At the DFT (LDA) level, a neutral Zn vacancy in Cd3ZnSe3Te (space group Pmm2) (32-atom cell, from the pure elements) (remark: doubtful: it includes the strain energy of another functional's geometry) shows a defect formation enthalpy ΔHf of 2.79 eV.